{"formula": "In2GaSb3", "sg": "P3m1", "case": "neutral In vacancy (V(In)) (site 2 of 2), supercell of 24 atoms", "xc": "PBE+D3(BJ)", "average DOS within approximately ±0.4 eV of the Fermi level [states/eV per atom]": 0.347}
{"formula": "WSe2", "case": "neutral Se vacancy (V(Se)) in a sheet, in the tungsten-rich limit, using a cell of 36 atoms", "xc": "DFT-PBEsol", "ΔEf [eV]": 1.9}
{"formula": "WMoSi2 (10-10) surface", "sg": "P-3m1", "case": "t_film = 10.7 Å", "xc": "DFT-PBEsol", "average DOS within approximately ±0.2 eV of the Fermi level [states/eV per atom]": 0.586}
{"formula": "wurtzite ZnS (10-10) surface", "case": "t_film = 9.8 Å", "xc": "DFT (r2SCAN)", "calculated minimum direct band gap [eV]": 2.833, "experimental value": "bulk ZnS (2H, P63mc): band gap = 3.91 eV (2 K, gap at Gamma)"}
{"formula": "Hf2WTiC4", "sg": "C2/m", "case": "(010) surface, 7.9 Å film", "xc": "MACE-MPA-0 (machine-learned potential)", "surface energy per unit area [J m-2]": 3.0}
{"formula": "V2ZnAl", "sg": "P4/mmm", "xc": "DFT-PBEsol", "volume per atom [Å3/atom]": 14}
{"formula": "B3Sb2As (100) surface", "sg": "Imm2", "case": "t_film = 3.6 Å", "xc": "SCAN", "EA [eV]": 4.1}
{"formula": "MgCaZnO3", "sg": "P3m1", "case": "neutral Zn vacancy, 24-atom cell, from the pure elements", "xc": "PW91", "ΔEf [eV]": 5.5}
{"formula": "Sn4S5Se3", "sg": "Pm", "xc": "PBE+D3(BJ)", "remark": "doubtful", "conduction-band effective mass [m_0]": 0.50}
{"formula": "CdHgZnTe3 (010) surface", "sg": "Imm2", "case": "t_film = 9.2 Å", "xc": "HSE06@PBE", "calculated minimum direct band gap [eV]": 1.720}
{"formula": "pyrite-type CuS2", "case": "Se-for-S substitution (Se(S)), sublattice concentration 1/16", "xc": "DFT-PBE", "remark": "doubtful: it includes the strain energy of another functional's geometry", "energy of substitution [eV]": 0.2}
{"formula": "MgZnGe2Sb4", "sg": "I-4", "case": "neutral Ge vacancy (V(Ge)) (site 2 of 2), supercell of 32 atoms", "xc": "DFT-PBEsol", "remark": "doubtful", "M_tot per cell [Bohr magnetons]": 0.241, "maximum local spin moment [Bohr magnetons]": 0.006}